Simulation summary

We ran HSE06 on r2SCAN+rVV10 geometries on polar orthorhombic (Pca21) Hf0.5Zr0.5O2 with Ga on 6.25% of the cation sites and compensating vacancies on 1.56% of the O sites ((111) film at +2% biaxial strain, one quasi-random Hf15Zr15Ga2O63 cell, uniform polarization reversal with the polar and spacer layers swapping roles) (remark: not checked against measurements; probably an upper bound) and found that its polarisation switching barrier is 27.8 meV per formula unit.

When polar orthorhombic (Pca21) HfO₂ with Fe on 12.5% of the cation sites and compensating vacancies on 3.12% of the O sites (cell and ions relaxed to zero stress, single Hf₂₈Fe₄O₆₂ SQS cell) is calculated with r2SCAN+rVV10 (remark: not checked against measurements), the Hill-averaged bulk modulus is 190 GPa and the shear modulus G (VRH) is 92 GPa.

When nickel replacing indium in bixbyite In₂O₃ in Ia3̄ (charge -1, spin 1, on the In site with 6 O at a mean 2.18 Å, about S6 symmetry, nucleus: In with 6 O at 2.17 to 2.19 Å, 5.08 Å from the atom with the most spin, mean of 6 alike) is calculated with HSE06 (remark: the isotropic part lacks core polarization), the Fermi contact hyperfine parameter a of ¹¹⁵In is -0.58 MHz and the anisotropic ¹¹⁵In hyperfine interaction constant b (A∥ = a + 2b) is 0.11 MHz.

When a vacancy of B beside a vacancy of N in free-standing monolayer h-BN is calculated with dielectric-dependent range-separated hybrid r2SCAN (remark: an unsure charge correction; such values missed their lab check), the charge-state transition level (2-/-) referenced to the VBM is 7.62 eV and the charge-state transition energy E(-1/-2) on the absolute vacuum scale is -0.23 eV.

We ran ωB97M-V/C-PCM//B3LYP-D4 on the aqueous cleavage of the Si-C bond of Si(OH)3-CH2Cl (a cluster model of a low-k film, as made or after a plasma) by water (pure water, 3 explicit water molecules added, via the associative pathway) (remark: this method missed its lab check; in ωB97M-V/SMD it lies below a neighboring minimum, so is no barrier from that side) and found that its Gibbs free energy change at 25 °C from the separated reactants to transition state 1 (Si-O bond-forming step) is 55.3 kJ mol⁻¹.

When polar orthorhombic (Pca21) HfO₂ with Al on 12.5% of the cation sites and compensating vacancies on 3.12% of the O sites (unstressed, one Hf₂₈Al₄O₆₂ SQS, +P to −P along the lowest unconstrained path located, 32 f.u. switched) is calculated with r2SCAN+rVV10 (remark: not checked against measurements; a more distorted form of the stress-free polar phase is lower), the polarisation switching barrier is 72.5 meV per formula unit.

We ran ωB97X-D3(BJ) on the abstraction SiHCl₃(g) + SiH₃(g) → SiHCl₂(g) + SiH₃Cl(g) and found that its S(TS) − S(separated reactants) at 298 K and 1 bar on the doublet spin surface is -142.0 J/(mol K) and its ZPE(TS) − ΣZPE(isolated reactants) for the doublet path is 8.8 kJ mol⁻¹.

We ran PBEsol + Boltzmann transport with a constant mean free path on the Mg-Al compound MgAl₂ in I4₁/amd (relaxed using the r2SCAN functional) (remark: not checked against measurements) and found that its three-axis-averaged transverse orbital Δρ/ρ(0) at Bℓ = 100 T nm (ℓ the mean free path) is 8.1 %, its three-axis-averaged transverse orbital Δρ/ρ(0) at Bℓ = 1000 T nm (ℓ the mean free path) is 120 %, its orbital magnetoresistance with field parallel to current (average of three axes, B times mean free path = 100 T nm) is 4.8 % and its orbital magnetoresistance with field parallel to current (average of three axes, B times mean free path = 1000 T nm) is 51 %.